Simulation summary

- wurtzite aluminum nitride in P63mc, +1.6% [0001] uniaxial strain, lateral dimensions fixed: PBE effective mass of electrons 0.28 m_e
- La3Ti2N3O4 in I-4m2, -4.5% biaxial strain in the (001) plane, other dimensions held: PBEsol effective mass of electrons 0.35 m_e
- scandium niobate in P-4m2: r2SCAN (remark: doubtful) effective mass of electrons 0.68 m_e
- SnCSi2O8 in Imm2: r2SCAN effective mass of electrons 0.38 m_e
- Pb6W2O10Br3Cl in Amm2: PBE effective mass of electrons 1.61 m_e
- ordered Sc0.5Ga0.5N in R-3m: rev-vdW-DF2 effective mass of electrons 0.52 m_e
- Li2Ge2O5 in Ccc2: PBEsol effective mass of electrons 0.50 m_e
- titanium dioxide in P3121, using the SnO2 cell parameters: PBE effective mass of electrons 1.57 m_e; vs expt.: unstrained TiO2 (anatase, I41/amd): electron mass 1 m_e (single crystal)
- ZrBr4 in P2/c, -1.5% biaxial strain in the (001) plane: GLLB-SC (remark: doubtful) effective mass of electrons 2.57 m_e
- Cd3In2SiO8 in Cm, -2% biaxial strain parallel to (100): PBE effective mass of electrons 0.17 m_e
- AlB3N4 in Imm2, 1.5 GPa: PBE+D3(BJ) (remark: doubtful) effective mass of electrons 0.86 m_e
- wurtzite cadmium telluride, uniaxially strained by -1% along [1-100]: PBEsol effective mass of electrons 0.06 m_e; vs expt.: unstrained CdTe (F-43m): electron mass 0.11 m_e (298 K)
- Al3PAsSb in P3m1: PBEsol effective mass of electrons 0.33 m_e
- AlB7N8 in Cm, 2 GPa: vdW-DF-C09 effective mass of electrons 1.78 m_e
- Sr2SnS4 in Ama2: r2SCAN effective mass of electrons 0.47 m_e
- Pb2TiSiO6 in P4/mmm: mBJ (remark: doubtful) effective mass of electrons 1.89 m_e